[PET-OMat-S (machine-learned potential)] tetragonal WNb2Zr (P4/mmm): lowest optical phonon at the zone centre (negative if imaginary) = 107.0 cm⁻¹
[PET-OMAD-S (machine-learned potential)] rhombohedral ordered Sc0.5In0.5N (R-3m): lowest optical phonon at the zone centre (negative if imaginary) = 145.9 cm⁻¹, mean lattice thermal conductivity at 300 K = 10.85 W/(m K), lattice thermal conductivity across the c axis at 300 K = 11.87 W/(m K), lattice thermal conductivity along the c axis at 300 K = 8.820 W/(m K), mean lattice thermal conductivity at 300 K with a single isotope of each element = 10.86 W/(m K)
[optPBE-vdW] cubic PbCuPtMg (F-43m): lowest optical phonon at the zone centre (negative if imaginary) = 63.65 cm⁻¹
[SevenNet-0 (machine-learned potential)] orthorhombic Rh2V (Cmcm): lowest optical phonon at the zone centre (negative if imaginary) = 61.89 cm⁻¹